Simulation summary

NbVO₄(001) slab [I4₁/a, tetragonal], 7.6 Å film
functional: r2SCAN meta-GGA
computed band-gap energy: 0.36 eV